Computed values

r2SCAN gives oxygen vacancy (v_O) diffusion in hexagonal La2O3 (+2 charge state) (remark: not checked against measurements) a single-hop diffusion barrier at the second-shortest hop distance of 3.14 Å of 0.50 eV. HSE06 gives H migration by the interstitial mechanism in BeO (wurtzite, charge -1) (remark: this method missed its lab check) a migration barrier in the (0 0 1) plane of 1.32 eV. r2SCAN gives diffusion of interstitial chromium in zinc blende SeZn (+1 charge state, unpaired electrons: 5) (remark: this method missed its lab check) a barrier to long-range migration in 3D of 0.37 eV. RPA+ on r2SCAN's orbitals predicts that diffusion of interstitial zirconium in ordered zinc blende GeSi (neutral, unpaired electrons: 2) (remark: r2SCAN's gap at that k-point is only 0.45 eV in one structure, and the RPA is unsure at small gaps) has a barrier to long-range migration in 3D of 2.16 eV. CCSD(T) embedded in RPA+ predicts that oxygen vacancy (v_O) diffusion in β-Ga2O3 (+2 charge state) (remark: not checked against measurements) has a single-hop diffusion barrier at the second-shortest hop distance of 2.65 Å of 1.77 eV. r2SCAN predicts that diffusion of interstitial sulfur in corundum Al2O3 (-2 charge state) has an E_mig for 3D diffusion of 2.41 eV. HSE06 gives Hf migration by the interstitial mechanism in Ge (Fd-3m) (diamond-cubic, charge +2, unpaired electrons: 2) an E_mig for 3D diffusion of 1.66 eV. HSE06 gives diffusion of interstitial tin in zinc blende TeZn (neutral) (remark: this method missed its lab check) a barrier to long-range migration in 3D of 0.42 eV. HSE06 predicts that diffusion of interstitial platinum in 4H-CSi (neutral) (remark: this method missed its lab check) has a migration barrier in the (0 0 1) plane of 0.85 eV. RPA+ on r2SCAN's orbitals predicts that oxygen vacancy (v_O) diffusion in bixbyite O3Y2 (+2 charge state) (remark: not checked against measurements) has a single-hop diffusion barrier at the second-shortest hop distance of 2.93 Å of 1.23 eV. RPA+ on r2SCAN's orbitals gives diffusion of interstitial palladium in zinc blende GaP (neutral) a barrier to long-range migration in 3D of 0.38 eV. HSE06 on a learned potential's paths predicts that O migration by the vacancy mechanism in orthorhombic LaYO3 (Pnma) (charge: -2, path: the easiest) has a migration energy barrier of 0.45 eV. RPA+ on HSE06's orbitals gives Si migration by the vacancy mechanism in GaN (wurtzite, on Ga's site, paired with a vacancy of Ga, charge -2) (remark: this method missed its lab check) a migration barrier in the (0 0 1) plane of 3.45 eV. RPA+ on HSE06's orbitals predicts that diffusion of interstitial copper in monoclinic HfO2 (+2 charge state, unpaired electrons: 1) (remark: this method missed its lab check) has a barrier to long-range migration in 3D of 3.32 eV. r2SCAN on a learned potential's paths predicts that hydrogen vacancy (v_H) diffusion in CeHNiSn (Pnma, No. 62) (path: the easiest) has a migration energy barrier of 0.84 eV. r2SCAN on a learned potential's paths predicts that Zn migration by the vacancy mechanism in ZnAl2O4 spinel (Fd-3m) (charge: 2, path: the easiest) has a migration energy barrier of 0.74 eV. HSE06 predicts that diffusion of interstitial tin in zinc blende AlAs (+2 charge state) has an E_mig for 3D diffusion of 0.99 eV. r2SCAN predicts that Al migration by the interstitial mechanism in Si (Fd-3m) (diamond-cubic, charge +1) has an E_m (along [1 0 -1] and possibly other directions) of 1.31 eV. HSE06 on a learned potential's paths gives copper vacancy (v_Cu) diffusion in CdCu2S2Se2Si (C2, No. 5) (ion charge: 1, path: the easiest) a migration energy barrier of 0.85 eV. HSE06 gives Si migration by the vacancy mechanism in InP (zinc-blende, on In's site, paired with a vacancy of In, charge -2) (remark: this method missed its lab check) a barrier to long-range migration in 3D of 3.14 eV. CCSD(T) embedded in RPA+ predicts that diffusion of interstitial tin in diamond-cubic C (+2 charge state) (remark: r2SCAN's barrier changed by -0.55 eV from the smaller supercell to the larger, so it may not be converged in the cell's size; In r2SCAN a form with the displaced host atom further from the guest, or the host further rearranged, lies up to 0.5 eV below the lowest compact form; In earlier runs, with structures that HSE06 relaxed itself, its barrier was 4.29 eV, so r2SCAN's may not suit this or the later methods; HSE06's own value at that k-point differs by 0.38 eV from that with the cell's usual sampling, so the defect's levels disperse or its state differs) has a barrier to long-range migration in 3D of 3.98 eV. RPA+ on r2SCAN's orbitals predicts that vacancy-assisted diffusion of substitutional aluminum on titanium sites in anatase O2Ti (-5 charge state) (remark: The guest and the vacancy have formal charges of one sign, so they may repel, and be kept together only by the definition; this method missed its lab check) has a migration barrier in the (1 0 -1) plane of 2.39 eV. RPA+ on r2SCAN's orbitals predicts that Cl migration by the interstitial mechanism in In2O3 (bixbyite, charge +1) (remark: this method missed its lab check) has a barrier to long-range migration in 3D of 1.54 eV. r2SCAN predicts that vacancy-assisted diffusion of substitutional phosphorus on arsenic sites in zinc blende AsGa (-1 charge state) has an E_mig for 3D diffusion of 2.37 eV and a highest TS energy among impurity hops of 2.37 eV.